First-principles data

According to r2SCAN on HSE06 geometries, the C_{B}–H_{i} complex in boron nitride (BN) (space group F-43m, no. 216) (charge -1, spin 1/2, about Cs symmetry, nucleus: B with 4 N at 1.54 to 1.57 Å, 2.43 Å from the atom with the most spin, mean of 2 alike) (remark: this charge is never the stable one) has a nuclear quadrupole coupling constant of ¹¹B of -0.15 MHz and a spin-up minus spin-down electron count in the atom's Voronoi cell of 0.021 electrons.